Simulation summary

MnCo2Fe9 [P4/mmm] by DFT-PBEsol (remark: doubtful) -> bulk modulus 219 GPa
CaLiGa3 [I-4m2], fixed CaZnGa3 cell by PET-MAD-S 1.6 (machine-learned potential) -> bulk modulus 52 GPa
V4GaC2As [P-6m2] by DFT-r2SCAN -> bulk modulus 197 GPa
Ta6FeSb2 [P-62m] by DFT-r2SCAN -> bulk modulus 195 GPa
CsCl-type InLa [Pm-3m] by DFT-PBEsol -> bulk modulus 55 GPa
ordered Sr0.75Ca0.25O [Cmmm] by WC -> bulk modulus 100 GPa
TiGaBr6 [R-3] by DFT (LDA) -> bulk modulus 36 GPa
Hf2Ag [Cmmm] by DFT-r2SCAN -> bulk modulus 115 GPa
Mn2SiSe4 [I-42m] by PET-OMat-S (machine-learned potential) (remark: doubtful: it relaxed to a cell whose proportions differ from the given one's by over 8%) -> bulk modulus 32 GPa
K2UF6 [P-62m] by DFT-PBEsol -> bulk modulus 49 GPa
Ti3Ir [Fm-3m] by DFT-PBEsol (remark: not the ground state) -> bulk modulus 179 GPa
ZrNb2Si3Ge3 [C2] by SevenNet-l3i5 (machine-learned potential) -> bulk modulus 127 GPa
Na4GaBr5 [C2/m] by PET-OMat-S (machine-learned potential) -> bulk modulus 19 GPa
WCu3Al2 [P63/mmc] by DFT-PBEsol -> bulk modulus 167 GPa
NaBiZr2O6 [C2/m] by MACE-MPA-0 (machine-learned potential) -> bulk modulus 55 GPa
Gd2Ag2In [P4/mbm] by DFT-HSE06 -> bulk modulus 66 GPa
Sr2TeCl2 [R-3m] by HSE06+D3 -> bulk modulus 17 GPa
Fr2NiH4 [I4/mmm] by DFT-PBEsol -> bulk modulus 13 GPa
Ba2SrMgTe4 [P2/m] by DFT-r2SCAN -> bulk modulus 35 GPa
Ni3AuSn2 [P63/mmc] by MACE-MPA-0 (machine-learned potential) -> bulk modulus 111 GPa
CoNi2Ag3Al6 [Pm] by MACE-MPA-0 (machine-learned potential) -> bulk modulus 123 GPa
SrPdSn2 [Cmcm] by DFT-HSE06 -> bulk modulus 60 GPa
Sr2SBr2 [R-3m] by DFT (LDA) -> bulk modulus 35 GPa
Hf2SnTe6 [C2/m], fixed Hf2VTe6 cell by rVV10 -> bulk modulus 38 GPa